DFT results

formula, system, theory, remark, result
unsupported (111) nanosheet comprising 6 cationic layers of orthorhombic Pca21-HfO2, "polar axis c, with 1 × (OH⁻ added on the positive face and H⁺ added on the negative face), doped with 2 N for O and 1 O vacancy per 45 Å² cell, dopants in the outermost cation layer at the polarization's negative face", one-shot HSE06 on r2SCAN+rVV10 orbitals and geometries, not checked against measurements; includes a lasting rearrangement of the host; sensitive to the arrangement of H; the k-mesh can miss a band edge, surface ionization energy at the positive end of the polarization 6.84 eV; E_vac − E_VBM at the negative polar surface 6.62 eV; E_ea (positively polarised face) 1.75 eV; electron affinity of the negative polar surface 1.53 eV; theoretical bandgap (counting any surface states) 5.1 eV
freestanding ZnO thin film with (10-10) orientation and 6 cation layers derived from the wurtzite structure (P63mc), "unpassivated slab, 2×1 in-plane supercell, 1 Mg in place of Zn per 34 Å², dopants in the outermost cation plane", r2SCAN+rVV10, not checked against measurements; the k-mesh can miss a band edge, IP (surface near the dopants) 5.91 eV; far-side ionization potential (IP) 5.92 eV; dopant-side electron affinity 4.77 eV; depth of the conduction band minimum below the vacuum level of the far face 4.78 eV; theoretical bandgap (counting any surface states) 1.1 eV
unsupported (101) nanosheet comprising 8 cationic layers of orthorhombic Pca21-ZrO2, "polar axis: c, adsorbed HF: 1 per face, cell area: 37 Å²", r2SCAN+rVV10, not checked against measurements; it may have no barrier to the lower form; sensitive to the arrangement of H; only metastable; the k-mesh can miss a band edge, surface ionization energy at the positive end of the polarization 5.79 eV; E_vac − E_VBM at the negative polar surface 7.74 eV; E_ea (positively polarised face) 2.67 eV; electron affinity of the negative polar surface 4.62 eV; theoretical bandgap (counting any surface states) 3.1 eV
"slab model of the tetragonal ZrO2 (101) surface (P42/nmc, free-standing, 6 cation layers)", "bare, 1 La_Zr + 1 F_O per 45 Å² cell in the first subsurface cation layer, hkl on a = 3.6, b = 3.6, c = 5.2 Å", one-shot HSE06 on r2SCAN+rVV10 orbitals and geometries, not checked against measurements; the k-mesh can miss a band edge, IP (surface near the dopants) 7.56 eV; far-side ionization potential (IP) 7.27 eV; dopant-side electron affinity 2.70 eV; depth of the conduction band minimum below the vacuum level of the far face 2.41 eV; theoretical bandgap (counting any surface states) 4.9 eV
isolated Al2O3(010) slab of 10 cation layers built from the θ phase (C2/m), "top and bottom surfaces each with 3 HF added per 64 Å², Miller indices of the 11.8 × 2.9 × 5.6 Å cell", r2SCAN+rVV10, not checked against measurements; sensitive to the arrangement of H; the k-mesh can miss a band edge, energy from the valence band maximum to the vacuum level (average of both surfaces) 8.28 eV; χ (mean of both faces) 3.04 eV; theoretical bandgap (counting any surface states) 5.2 eV
"substrate-free Hf0.5Zr0.5O2 film 6 cation layers thick, cut parallel to the (-111) plane of the monoclinic P21/c crystal", "Hf/Zr alternating plane by plane, clean surfaces, 2 substitutional Dy at Hf sites with 1 O vacancy in a 44 Å² lateral cell, dopants in the surface cation layer", one-shot HSE06 on r2SCAN+rVV10 orbitals and geometries, not checked against measurements; the k-mesh can miss a band edge; 4f levels left out, IP (surface near the dopants) 6.49 eV; far-side ionization potential (IP) 7.59 eV; dopant-side electron affinity 1.50 eV; depth of the conduction band minimum below the vacuum level of the far face 2.60 eV; theoretical bandgap (counting any surface states) 5.0 eV
"slab model of the tetragonal Hf0.5Zr0.5O2 (100) surface (P42/nmc, free-standing, 8 cation layers)", "3 NH3 adsorbed on each side of the slab per 37 Å² cell, Hf and Zr on alternating planes, indexed to a 3.6 × 3.6 × 5.2 Å bulk cell", one-shot HSE06 on r2SCAN+rVV10 orbitals and geometries, this method missed its lab check; some molecules are loosely bound and turn easily; sensitive to the arrangement of H; the k-mesh can miss a band edge, ionization energy from the bulk VBM averaged over both surfaces 6.21 eV
a free-standing (101) film of 6 cation layers cut from rutile (P42/mnm) GeO2, "2×1 cell, with 2 HF taken up on each face per 46 Å² cell", r2SCAN+rVV10, not checked against measurements; sensitive to the arrangement of H; the k-mesh can miss a band edge, energy from the valence band maximum to the vacuum level (average of both surfaces) 8.16 eV; χ (mean of both faces) 5.75 eV; theoretical bandgap (counting any surface states) 2.4 eV